Simulation summary

At the DD-PBE0 on HSE06 geometries level, a Br substitutional on O (Br_O) in monoclinic hafnium(IV) oxide (charge 0, spin 1/2, on the O site with 3 Hf at a mean 2.08 Å, about C1 symmetry, nucleus: Hf with 7 O at 2.05 to 2.24 Å, 3.47 Å from the atom with the most spin) (remark: hardly checked against measurements for such a metal; the orbital term is left out, and may be large; the isotropic part lacks core polarization) shows an isotropic ¹⁷⁷Hf hyperfine coupling a of 8.83 MHz and an axial ¹⁷⁷Hf hyperfine coupling b (A∥ = a + 2b) of -0.34 MHz.
At the DD-PBE0 on HSE06 geometries level, a La substitutional on Hf (La_Hf) in hafnon (hafnium(IV) silicate) (charge +1, spin 1, about C1 symmetry, nucleus: Hf with 8 O at 2.04 to 2.29 Å, 2.08 Å from the atom with the most spin, mean of 2 alike) (remark: the defect's images may have set the spin's place; the isotropic part lacks core polarization) shows an isotropic ¹⁷⁷Hf hyperfine coupling a of -9.15 MHz and an axial ¹⁷⁷Hf hyperfine coupling b (A∥ = a + 2b) of -0.31 MHz.
According to PBEsol on HSE06 geometries, Hf on Al's site next to a vacancy of Al in wurtzite AlN [P63mc] (charge +1, spin 3/2, about Cs symmetry, nucleus: Hf with 4 N at 1.96 to 2.07 Å, part of the defect, 4.47 Å from the atom with the most spin) (remark: the ground state is unsure; the isotropic part lacks core polarization) has an isotropic ¹⁷⁷Hf hyperfine coupling a of -2.97 MHz and an axial ¹⁷⁷Hf hyperfine coupling b (A∥ = a + 2b) of 0.70 MHz.
According to PBEsol on HSE06 geometries, the Hf-F pair (Hf_Ge–F_O) in hexagonal germanium(IV) oxide (charge 0, spin 1/2, about C1 symmetry, nucleus: Hf with 3 O at 1.90 to 1.93 Å and 1 F at 1.97 Å, part of the defect, 3.17 Å from the atom with the most spin) (remark: this charge is never the stable one; the isotropic part lacks core polarization) has an isotropic ¹⁷⁷Hf hyperfine coupling a of 52.9 MHz and an axial ¹⁷⁷Hf hyperfine coupling b (A∥ = a + 2b) of 4.65 MHz.
At the HSE level, an Au substitutional on Hf (Au_Hf) in ordered Hf0.5Zr0.5O2 [Pc, monoclinic] (polar orthorhombic phase, Hf and Zr in alternate (001) planes, charge -2, spin 1/2, about C1 symmetry, nucleus: Hf with 7 O at 2.05 to 2.26 Å, 3.68 Å from the atom with the most spin) (remark: hardly checked against measurements for such a metal; the isotropic part lacks core polarization) shows an isotropic ¹⁷⁷Hf hyperfine coupling a of 1.64 MHz and an axial ¹⁷⁷Hf hyperfine coupling b (A∥ = a + 2b) of 0.53 MHz.
According to PBEsol on HSE06 geometries, the Hf-B pair (Hf_Si–B_Si) in low quartz (silicon(IV) oxide) (charge 0, spin 1/2, about C1 symmetry, nucleus: Hf with 4 O at 1.90 to 2.03 Å, part of the defect, 2.03 Å from the atom with the most spin) (remark: the isotropic part lacks core polarization) has an isotropic ¹⁷⁷Hf hyperfine coupling a of -3.03 MHz and an axial ¹⁷⁷Hf hyperfine coupling b (A∥ = a + 2b) of 4.80 MHz.